Calculated properties

diamond cubic Si (Fd-3m), Au on Si's site next to interstitial Mn, charge +1, spin 3/2, about C3v symmetry, nucleus: Au with 4 Si at 2.34 to 2.50 Å and 1 Mn at 2.57 Å, part of the defect, 2.57 Å from the atom with the most spin by hybrid DFT (HSE06) (remark: transition-metal guests' couplings missed their lab check; may be spin-contaminated; sensitive to the k-mesh; the orbital term is left out, and may be large) => ¹⁹⁷Au Fermi contact term a_iso 21.1 MHz, ¹⁹⁷Au anisotropic hyperfine coupling b (A_∥ = a + 2b) 3.41 MHz